## orthorhombic Ca₂ZnO₃ (calcium zinc oxide) in Cmc2₁, No. 36
PBEsol results
remark: without LO-TO splitting
highest-frequency Γ mode without LO–TO splitting: 534 cm-1

## tetragonal CaNi₄Sb₂ (calcium nickel antimonide) in P4₂/mnm, No. 136, (100) surface plane, 3.8 Å thick
HSE06 results
density of states N(E) averaged over approximately E_F ± 0.2 eV: 0.480 states/eV per atom